DFT results

HSE predicts that carbon at the oxygen position complexed with a hydrogen interstitial defect (C_O–H_i) in HfO2 in Pca2_1 (charge 0, spin 1/2, on the O site with 3 Hf at a mean 2.10 Å, about C1 symmetry, nucleus: Hf with 6 O at 2.04 to 2.22 Å, 1 C at 2.29 Å and 1 H at 2.47 Å, 2.29 Å from the atom with the most spin) (remark: this charge is never the stable one; the electron may be partly the host's own) has a ∫(ρ↑ − ρ↓) dV over the atom's Voronoi cell of 0.069 electrons, an atomic s spin population ρ_s (PAW sphere) of 0.003 electrons, a p-projected spin magnetization within the atom's PAW sphere of 0.008 electrons and an integrated d spin density inside the atomic PAW sphere of 0.052 electrons.